Calculated properties

[PET-MAD-S 1.6 (machine-learned potential)] NaYSeTe (R3m, No. 160) (remark: without LO-TO splitting): maximum zone-center phonon frequency (no LO-TO splitting) = 206 cm-1